Calculated properties

| compound | symmetry | system | functional | result |
|---|---|---|---|---|
| Ge2Si | F222 | Mn substituting for Si, under -1% of biaxial strain in the (110) plane ({100} on the underlying cubic axes), 1 in 10 | PBEsol | lattice constant a 5.551 angstrom; cell parameter along the b axis 5.692 angstrom; lattice parameter c 16.58 angstrom; average distance from the dopant site to its 4 nearest neighbors 2.401 angstrom; relative change in volume per atom 0.872 % |
| CdHgAsI(11-20) surface | R3m, no. 160 | 4.6 Å thin film | PBEsol | E_vac − E_CBM 3.31 eV |